Computed values

When rhombohedral CaO4Zn3 in R-3m, no. 166 is calculated with mBJ, the conduction-band effective mass is 0.37 m0.
We ran PBEsol+U on cubic O8TiZn6 in Fm-3m, no. 225 and found that its conduction-band effective mass is 0.24 m0.
We ran r2SCAN on cubic Ba2LuO6V in Fm-3m, no. 225 and found that its conduction-band effective mass is 0.96 m0.
We ran LDA on cubic O8SiSn6 in F-43m, no. 216 and found that its conduction-band effective mass is 0.46 m0.
We ran PBEsol+D3(BJ) on orthorhombic MgS2Te2Zn3 in Amm2, no. 38 and found that its conduction-band effective mass is 0.15 m0.
We ran TASK on NaAgCdS2 in P3m1 and found that its conduction-band effective mass is 0.26 m0.
We ran WC on cubic GaO4Ta in F-43m, no. 216 and found that its conduction-band effective mass is 0.91 m0.
We ran r2SCAN on monoclinic MgS2Se4Sr5 in C2/m, no. 12 (remark: doubtful) and found that its conduction-band effective mass is 0.41 m0.